First-principles data

DFT-r2SCAN run on BiAuSr [No. 186] finished: formation energy per atom = -0.85 eV atom⁻¹
r2SCANh run on monoclinic Pb3(PO4)2 [C2/c] finished: formation energy per atom = -2.07 eV atom⁻¹; vs experimental value: formation enthalpy -620.3 kcal/mol (single crystal, 298 K)
r2SCAN+U+rVV10 run on FeNiKCl6 [No. 11] finished: formation energy per atom = -1.23 eV atom⁻¹
DFT-r2SCAN run on AcAlGe [P-6m2] finished: formation energy per atom = -0.71 eV atom⁻¹